DFT (r2SCAN) gives an In atom (bonded to 5 O and 1 H; to 6 O without the defect; 1.93 Å from the defect) at an O vacancy holding two H (charge 0; as two H on metals; the missing O was bonded to 4 In; nearest metals In at 2.2 Å, In at 2.2 Å, In at 2.2 Å, In at 2.4 Å and In at 3.7 Å) in amorphous In-Ga oxide (In:Ga = 3:1) (remark: such values missed their lab check, which had only other elements; a learned potential made the glass) a ¹¹⁵In C_Q of 127 MHz and a η (EFG) of 0.86.
DFT (r2SCAN) predicts that an In atom (bonded to 4 O; to 5 O without the defect; 2.34 Å from the defect) at an O vacancy (charge +2; the missing O was bonded to 3 In; nearest metals In at 2.3 Å, In at 2.3 Å, In at 2.4 Å, Zn at 3.1 Å and In at 3.6 Å) in amorphous In-Zn oxide (In:Zn = 2:1) (remark: such values missed their lab check, which had only other elements; a learned potential made the glass) has a ¹¹⁵In C_Q of 236 MHz and a η (EFG) of 0.54.
LAK on r2SCAN geometries gives an In atom (neighbours O at 2.11, 2.12, 2.18, 2.19 and 2.45 Å; H at 1.85 Å; nearest metal Zn at 3.18 Å; 1.85 Å from the defect) at an O vacancy holding one H (charge -1; as H on metal; the missing O was bonded to 3 In and 1 Zn; nearest metals In at 2.0 Å, Zn at 2.2 Å, In at 2.3 Å, In at 2.3 Å and Ga at 3.0 Å) in amorphous oxide with a metal composition of In:Ga:Zn = 3:1:1 (remark: such values missed their lab check, which had only other elements; a learned potential made the glass; it may ionize in a larger cell; metals trap two of the electrons, and in HSE06 such forms are almost never as stable as charge +1; includes a lasting rearrangement of the glass) a ¹¹⁵In C_Q of 215 MHz and a η (EFG) of 0.82.
DFT (r2SCAN) gives an In atom (bonded to 6 O; 2.64 Å from the defect) at an O vacancy (charge 0; the missing O was bonded to 2 In and 1 Ga; nearest metals In at 1.6 Å, Ga at 1.7 Å, In at 2.6 Å, In at 3.3 Å and In at 3.6 Å) in a-In-Ga-O (cation ratio In:Ga = 2:1) (remark: such values missed their lab check, which had only other elements; a learned potential made the glass) a ¹¹⁵In C_Q of -315 MHz and a η (EFG) of 0.63.
HSE06 on r2SCAN geometries predicts that an In atom (bonded to 5 O; 3.28 Å from the defect) at an O vacancy (charge +2; the missing O was bonded to 2 In and 2 Zn; nearest metals Zn at 2.1 Å, Zn at 2.2 Å, In at 2.3 Å, In at 2.8 Å and In at 3.3 Å) in a-In-Zn-O (cation ratio In:Zn = 1:1) (remark: such values missed their lab check, which had only other elements; a learned potential made the glass) has a ¹¹⁵In C_Q of 328 MHz.
LAK on r2SCAN geometries predicts that an In atom (with a share of the trapped electrons; neighbours O at 2.11, 2.18 and 2.21 Å; nearest metal Ga at 2.63 Å; 3.56 Å from the defect) at interstitial H (charge -1; as a hydroxyl; nearest metals Zn at 2.3 Å, Zn at 2.4 Å, Ga at 2.5 Å, Ga at 2.6 Å and Zn at 2.7 Å) in amorphous In-Ga-Zn oxide (In:Ga:Zn = 2:3:1) (remark: such values missed their lab check, which had only other elements; a learned potential made the glass; metals trap two of the electrons, and in HSE06 such forms are almost never as stable as charge +1) has a ¹¹⁵In C_Q of -344 MHz and a η (EFG) of 0.44.
LAK on r2SCAN geometries predicts that an In atom (bonded to 5 O at 2.04 to 2.29 Å) in a-In-Zn-O (cation ratio In:Zn = 5:1) (defect-free, quenched sample 4) (remark: such values missed their lab check, which had only other elements; a learned potential made the glass) has a ¹¹⁵In C_Q of -191 MHz.
DFT (r2SCAN) gives an In atom (bonded to 6 O; 2.71 Å from the defect) at interstitial H (charge +1; as a hydroxyl; nearest metals In at 2.7 Å, In at 2.7 Å, In at 2.7 Å, In at 3.2 Å and In at 3.2 Å) in amorphous oxide with a metal composition of In:Ga:Zn = 10:1:1 (remark: such values missed their lab check, which had only other elements; a learned potential made the glass; the structure isn't a minimum in HSE06) a ¹¹⁵In C_Q of -224 MHz and a η (EFG) of 0.71.
LAK on r2SCAN geometries gives an In atom (neighbours O at 2.06, 2.12, 2.14, 2.21 and 2.29 Å; nearest metal In at 3.12 Å; 2.2 Å from the defect) at an O vacancy (charge +2; the missing O was bonded to 2 In and 1 Ga; nearest metals In at 2.2 Å, In at 2.3 Å, Ga at 2.8 Å, Ga at 3.3 Å and Ga at 3.5 Å) in a-In-Ga-O (cation ratio In:Ga = 1:2) (remark: such values missed their lab check, which had only other elements; a learned potential made the glass; includes a lasting rearrangement of the glass) a ¹¹⁵In C_Q of 158 MHz and a η (EFG) of 0.39.